First-principles data

Compound, Symmetry, Functional, Result
AgAu2Sn8, C2/m, r2SCAN meta-GGA, N(EF) with SOC 0.42 per eV per atom
Ba8PdAgAu2, "P2/m, monoclinic", r2SCAN meta-GGA, N(EF) with SOC 0.79 per eV per atom
MgHfZn17, "R3m, rhombohedral", r2SCAN meta-GGA, N(EF) with SOC 0.21 per eV per atom; binding energy per atom relative to free atoms (SOC included) 1.80 eV atom⁻¹
HfCo4Si2, "P42/mnm, tetragonal", r2SCAN meta-GGA, N(EF) with SOC 0.71 per eV per atom; binding energy per atom relative to free atoms (SOC included) 5.29 eV atom⁻¹
U2Mo3Ge4, "P21/c, monoclinic", r2SCAN meta-GGA, N(EF) with SOC 0.66 per eV per atom
La2IrZn3Ga4, P-4m2, r2SCAN meta-GGA, N(EF) with SOC 0.45 per eV per atom
TiTaRu2, "P4/mmm, tetragonal", r2SCAN meta-GGA, N(EF) with SOC 0.76 per eV per atom; binding energy per atom relative to free atoms (SOC included) 6.70 eV atom⁻¹
Ag3Au4Zn4, "P-1, triclinic", r2SCAN meta-GGA, N(EF) with SOC 0.24 per eV per atom
LaAlSn, "I41md, tetragonal", r2SCAN meta-GGA, N(EF) with SOC 0.14 per eV per atom
W2MoNiB3, Cmcm, r2SCAN meta-GGA, N(EF) with SOC 0.30 per eV per atom
Y2Ni3IrP4, "P-4m2, tetragonal", r2SCAN meta-GGA, N(EF) with SOC 0.38 per eV per atom; binding energy per atom relative to free atoms (SOC included) 5.21 eV atom⁻¹
NbSn3, "Imm2, orthorhombic", r2SCAN meta-GGA, N(EF) with SOC 0.40 per eV per atom
La4Bi2AsN2, "C2/m, monoclinic", r2SCAN+rVV10, N(EF) with SOC 0.27 per eV per atom
Pt2SnS3, "P-3m1, trigonal", r2SCAN meta-GGA, N(EF) with SOC 0.46 per eV per atom
LaMgAu4Zn2, R-3m, r2SCAN meta-GGA, N(EF) with SOC 0.42 per eV per atom
Ba2SnSb2, "Immm, orthorhombic", r2SCAN+rVV10, N(EF) with SOC 0.41 per eV per atom
HfNi7P2, "I4/mmm, tetragonal", r2SCAN meta-GGA, N(EF) with SOC 0.40 per eV per atom; binding energy per atom relative to free atoms (SOC included) 4.99 eV atom⁻¹
BaHf2CuP4, Cmcm, r2SCAN meta-GGA, N(EF) with SOC 0.31 per eV per atom
V12GaSn3, "Pmmm, orthorhombic", r2SCAN meta-GGA, N(EF) with SOC 0.65 per eV per atom
La2MgAu3Al4, "P-4m2, tetragonal", r2SCAN meta-GGA, N(EF) with SOC 0.45 per eV per atom
EuOsRhSi2, "I-4m2, tetragonal", r2SCAN meta-GGA, N(EF) with SOC 0.71 per eV per atom
Zr6Pd5Pt, "P-1, triclinic", r2SCAN meta-GGA, N(EF) with SOC 0.76 per eV per atom
La3Pt8Ag, R3m, r2SCAN meta-GGA, N(EF) with SOC 0.58 per eV per atom
Sr2Pt4GaSb3, P-4m2, r2SCAN meta-GGA, N(EF) with SOC 0.47 per eV per atom